Computed values

Compound; Symmetry; Case; Theory; Remark; Result
pseudomorphic Si0.5Ge0.5 on Si(001); -; "Ge atom (bonded to 1 Si at 2.41 Å and 2 Ge at 2.46 to 2.52 Å; 2.1 Å from the defect's centre; 6.2 Å into the Si0.5Ge0.5 from the interface) at a Si vacancy (charge -1; spin moment 1 μB; 4.9 Å into the Si0.5Ge0.5 from the interface) in a stack"; PBEsol ΔSCF on HSE06 geometries; "atoms' shifts narrowly missed their lab check; one small model of the interface; the mean of any spin-split line"; E_B(Ge 2p, with defect) − E_B(Ge 2p, same atom without defect) -0.66 eV
cubic Sc2O3; -; F–F defect pair (F(O)–F(O)), in its lowest form at each charge; DD-r2SCAN; "the supercell may bias an open shell's anisotropy; not checked against measurements"; "biaxial strain coefficient of the defect formation energy ((001) plane, tensile positive), lowest value over all orientations, charge state -1, Fermi energy at the valence-band edge -121 meV/%; max. slope of formation energy vs. (001) biaxial tensile strain across orientational variants of the defect, q = -1, E_F = VBM -67 meV/%; lowest slope of formation energy vs. tensile strain among defect orientations, uniaxial stress along [110], charge -1, Fermi level at the valence band maximum -75 meV/%; max. dE_f/dε over orientations (uniaxial stress ∥ [110], tensile ε > 0, q = -1, E_F = E_VBM) -18 meV/%"
a single N adatom on Re(0001); -; -; PBEsol; the same calculation in r2SCAN+rVV10 missed its lab check on barriers; activation energy for adatom hopping along the easiest direction 0.629 eV
homogeneous gas-phase protolytic reaction between IrH3F3 and H2 producing IrH4F2 and HF; -; -; ωB97X-D3(BJ); "a species has a lower, rearranged form; a species is a high-lying quartet, not what would really form"; "reaction entropy change ΔS at 298 K and a pressure of 1 bar 30.8 J/(mol K); zero-point energy difference (products minus reactants) 6.2 kJ mol⁻¹"
α-Ga2O3 (R-3c) doped with Hf on 3.12% of the Ga sites (1.3×10²¹ cm⁻³); -; periodic array of neutral dopants, at the undoped r2SCAN lattice, no spin-orbit coupling; HSE06 on r2SCAN geometries; not checked against measurements; "mean position above E_v of the Hf d level in the conduction band 7.37 eV; conduction-band Hf d-level bottom (VBM set to zero) 7.29 eV; maximum energy of the Hf d band within the conduction band (VBM = 0) 7.46 eV; electron filling of the hafnium d level resonant with the conduction band 0.0 %; Hf character of the Hf d level in the conduction band 61 %"
TaN; Fm-3m, cubic; -; PBEsol on rescaled r2SCAN geometries; not checked against measurements; bulk ballistic conductance per unit area along [111] at room temperature 1.71 ×10¹⁵ S/m²
CH3CH(CH3)OH* dissociation to CH3CH(CH3)O* and H* on the Ir(111) surface with 1.9 preadsorbed EtCp ligands per nm²; -; 1.61 nm² cell; harmonic transition-state theory on optB88-vdW//rev-vdW-DF2; "the same calculation in rev-vdW-DF2 missed its lab check on clean surfaces' barriers; may be too fast, as any rise to the separated fragments isn't counted"; "log10 of the rate constant of the forward reaction in s⁻¹ at 200 °C 8.1; log10 of the rate constant of the forward reaction in s⁻¹ at 300 °C 8.8; log10 of the rate constant of the forward reaction in s⁻¹ at 400 °C 9.3"
a single Pb adatom on bare GaN(10-10); -; -; transition-state theory on rev-vdW-DF2 with r2SCAN+rVV10's prefactor; "the same calculation in r2SCAN+rVV10 missed its lab check on barriers; assumes that the spin changes freely along the path"; "single-path hopping rate in the second most favorable direction at 25 °C 1.1e-09 s⁻¹; single-path hopping rate in the second most favorable direction at 100 °C 2.1e-05 s⁻¹; single-path hopping rate in the second most favorable direction at 250 °C 1.6 s⁻¹; single-path hopping rate in the second most favorable direction at 400 °C 790 s⁻¹"
S_Co defect 3.8 Å beneath the Co/Si-terminated (110) surface of CoSi2; -; -; rev-vdW-DF2; -; "height of the sulfur atom over the uppermost atoms of the pristine surface -3.71 Å; off-centre displacement of the sulfur atom 0.09 Å; S–Si NN distance 2.51 Å; net charge on sulfur (Bader partitioning) -1.26 e; maximum atomic displacement d_max in the host 0.37 Å"
a shorted capacitor of wurtzite Al0.67Sc0.33N (0001) between Mo(110) electrodes; -; 8 cation planes thick, ordered alloy with zigzag chains of the rarer cation, bcc Mo strained to fit the film, abrupt single-domain model, with 1/3 N added for each outermost cation at its top interface, polarized away from the top interface, at the interface that the polarization points toward; r2SCAN+rVV10; "not checked against measurements; an electrode reconstructed"; "N_contacts/A for Sc(film)–Mo(electrode) 18.1 per nm²; smallest interatomic separation between film-side Sc and electrode-side Mo 2.77 Å; average Sc(film)–Mo(electrode) bond length 3.49 Å"
the reaction Al(CH3CH(CH2)CH3)(iPr-amd)* → Al(CH3CH(CH2)CH3)* + iPr-amd* on Al/Cu-terminated θ-CuAl2(101); -; iPr-amd: N,N'-diisopropylacetamidinate; harmonic transition-state theory on r2SCAN+rVV10//rev-vdW-DF2; "the same calculation in rev-vdW-DF2 missed its lab check on barriers; the barrier may be too low, as DFT didn't follow the whole path"; "log10 of the rate constant of the forward reaction in s⁻¹ at 200 °C -0.9; log10 of the rate constant of the forward reaction in s⁻¹ at 300 °C 1.5; log10 of the rate constant of the forward reaction in s⁻¹ at 400 °C 3.2; log10(k_rev/s⁻¹) at 300 °C, per site at unit coverages 4.0"
amorphous 1:4:1 indium-gallium-zinc oxide; -; "O atom (bonded to 1 In and 3 Ga; 3.73 Å from the defect) at interstitial H (charge +1; as a hydroxyl; nearest metals Zn at 2.4 Å, Ga at 2.5 Å, Ga at 2.5 Å, In at 2.7 Å and In at 2.8 Å)"; HSE06 on r2SCAN geometries; "such values missed their lab check; a learned potential made the glass"; NQCC C_Q for ¹⁷O 3.01 MHz